According to DFT (LDA), U2Ni2In (P4/mbm) (+2.4% biaxial strain in the (001) plane) has a density of states within about 0.2 eV of the Fermi level of 2.326 states/eV per atom, a spin polarisation near the Fermi level of 68.41 % and a largest spin moment on one atom of 0.923 μB. At the DFT-PBEsol level, Ba2ZnSeO6 (Fm-3m) shows an energy of formation of -1.82 eV per atom. At the DFT-HSE06 level, CaY$_2$ZrO$_6$ (R3) (+6.75% shear, axes [0001] and [11$\bar{2}$0]) (remark: doubtful) shows a hole mass (harmonic mean over directions) of 2.686 m_e. When B2O3 (amorphous) is measured, the optical gap is 7.2 eV. According to PBEsol+D3(BJ), β-boron oxide (Cmc2$_1$) has a calculated band gap of 8.56 eV.